First-principles data

We ran r²SCAN+D3(BJ) on CuF2 [Pbca] (-1% uniaxial strain along [100]) and found that its maximum distance from F to its first-shell neighbors is 1.903 Å and its average transverse strain is 0.447 %.

When Li4Co3OF8 [Cm] (-2% biaxial strain in the (100) plane) is calculated with r2SCAN meta-GGA, the maximum distance from F to its first-shell neighbors is 2.239 Å and the lattice strain perpendicular to the (100) planes is 1.550 %.